DFT results

PBEsol on r2SCAN+rVV10 geometries predicts that a w-ZnO(0001) parallel-plate capacitor (MoSi2(110) plates, shorted, V = 0) (film thickness 8 cation planes, MoSi2 (tetragonal) strained to the film lattice, sharp interfaces, monodomain) (remark: not checked against measurements; the electrode is strained by up to 5.6%; carriers spilled into the film in r2SCAN+rVV10, so barriers and fields reflect a pinned band edge, not the interface) has an Ez in the film (+z along the out-of-plane polarization) of 3.8 MV/cm.
TASK on r2SCAN+rVV10 geometries predicts that a shorted capacitor of polar (Pca21) Hf0.5Zr0.5O2 (001) on Ti-ended TiN(111) and under Au(111) (8 cation planes thick, ordered alloy, rock-salt TiN and fcc Au strained to fit the film, abrupt single-domain model, polarization counted from cubic fluorite, polarized away from the top interface) (remark: not checked against measurements; the film became distorted at an interface) has an Ez in the film (+z along the out-of-plane polarization) of -12.1 MV/cm.
PBEsol on r2SCAN+rVV10 geometries predicts that a shorted FeCAP made of (001)-oriented Pca21 Hf0.5Zr0.5O2 and W(110) electrodes (8-cation-layer film, cation-ordered, strained bcc W electrodes matching the film, abrupt single domain, cubic fluorite taken as zero polarization, Ru in place of W in the top electrode's first plane, the top interface at the tail of P) (remark: not checked against measurements) has an Ez in the film (+z along the out-of-plane polarization) of 0.4 MV/cm.
RPBE on r2SCAN+rVV10 geometries gives FE KNbO3 (tetragonal, P4mm, (001) orientation) between the Ir-terminated faces of two IrAl(001) electrodes shorted together (16 cation planes thick, ending in NbO2 below and KO above, CsCl-type IrAl strained to fit the film, abrupt single-domain model, polarized toward the top interface, reached by spontaneous reversal from the opposite polarity) (remark: not checked against measurements; the electrode is strained by up to 6.1%; sensitive to the k-mesh; carriers spilled into the film in r2SCAN+rVV10, so barriers and fields reflect a pinned band edge, not the interface) an Ez in the film (+z along the out-of-plane polarization) of -1.2 MV/cm.
PBEsol on r2SCAN+rVV10 geometries predicts that a zero-bias junction of FE Hf0.5Zr0.5O2(001) (Pca2_1) with N-terminated VN(111) on both sides (8 cation layers, ordered alloy, rock-salt VN strained to match the film, abrupt interfaces, single domain, polarization referenced to cubic fluorite) (remark: not checked against measurements; an electrode reconstructed; sensitive to spin) has an Ez in the film (+z along the out-of-plane polarization) of 8.2 MV/cm.
LDA on r2SCAN+rVV10 geometries gives ferroelectric orthorhombic (Pca2_1) Hf0.5Zr0.5O2(111) sandwiched between short-circuited Rh(111) electrodes (6 cation planes thick, ordered alloy, fcc Rh strained to fit the film, abrupt single-domain model, polarization counted from cubic fluorite, with 1/2 N added for each outermost cation at its top interface, polarized away from the top interface) (remark: not checked against measurements) an Ez in the film (+z along the out-of-plane polarization) of -3.0 MV/cm.
LDA on r2SCAN+rVV10 geometries gives a metal-ferroelectric-metal stack of (001)-oriented P4mm BaTiO3 and Pt(001) electrodes at zero bias (17 cation planes thick, ending in TiO2, fcc Pt strained to fit the film, abrupt single-domain model, with Al in place of all the outermost cations at its top interface, polarized toward the top interface, reached by spontaneous reversal from the opposite polarity) (remark: not checked against measurements; carriers spilled into the film in r2SCAN+rVV10, so barriers and fields reflect a pinned band edge, not the interface) an Ez in the film (+z along the out-of-plane polarization) of -1.3 MV/cm.
RPBE on r2SCAN+rVV10 geometries gives the Mo(110)/w-Al0.67Sc0.33N(0001)/Mo(110) capacitor in short circuit (8 cation planes thick, ordered alloy with zigzag chains of the rarer cation, bcc Mo strained to fit the film, abrupt single-domain model, with Hf in place of all the outermost cations at its top interface, polarized away from the top interface) (remark: not checked against measurements) an Ez in the film (+z along the out-of-plane polarization) of 2.6 MV/cm.
PBEsol on r2SCAN+rVV10 geometries predicts that a zero-bias junction of FE HfO2(001) (Pca2_1) with Ti-terminated TiC(111) on both sides (thickness: 8 cation planes, electrodes: TiC (B1) strained to the film, model: abrupt single-domain, P reference: cubic fluorite) (remark: not checked against measurements; the film became distorted at an interface) has an Ez in the film (+z along the out-of-plane polarization) of -2.5 MV/cm.
PBEsol on r2SCAN+rVV10 geometries predicts that a shorted FeCAP made of (001)-oriented Pca21 ZrO2 and W(110) electrodes (8 cation planes thick, bcc W strained to fit the film, abrupt single-domain model, polarization counted from cubic fluorite, with 1/2 O removed for each outermost cation at its top interface, polarized away from the top interface) (remark: not checked against measurements) has an Ez in the film (+z along the out-of-plane polarization) of 2.7 MV/cm.
PBEsol on r2SCAN+rVV10 geometries gives a metal-ferroelectric-metal stack of (001)-oriented P4mm BaTiO3 and Al(001) electrodes at zero bias (17 cation planes thick, ending in BaO, fcc Al strained to fit the film, started as one domain, polarity named as it started) (remark: not checked against measurements; the film split into two opposed domains, so its polarization and field are only means; an electrode reconstructed; sensitive to spin; carriers spilled into the film in r2SCAN+rVV10, so barriers and fields reflect a pinned band edge, not the interface; rough, as the potential in the film isn't linear) an Ez in the film (+z along the out-of-plane polarization) of 0.0 MV/cm.
PBEsol on r2SCAN+rVV10 geometries gives ferroelectric orthorhombic (Pca2_1) Hf0.5Zr0.5O2(111) sandwiched between short-circuited Pt(111) electrodes (6 cation planes thick, ordered alloy, fcc Pt strained to fit the film, abrupt single-domain model, polarization counted from cubic fluorite, with 1/2 O removed for each outermost cation at its top interface, polarized away from the top interface) (remark: not checked against measurements) an Ez in the film (+z along the out-of-plane polarization) of 1.4 MV/cm.